Computed values

crystal, space group, method, result
Li7Nb8O24, P1, DFT (r2SCAN), hole band mass in a direction inclined at 6° to [100] 4.0 m0; effective mass of holes at an angle of 7° to [011] 8.5 m0; effective mass of holes at an angle of 2° to [01−1] 37 m0
trigonal Sn2GeBr6, "P-3m1, No. 164", r2SCAN+rVV10, m_h (∥ ab) 2.9 m0; hole effective mass along c 5.0 m0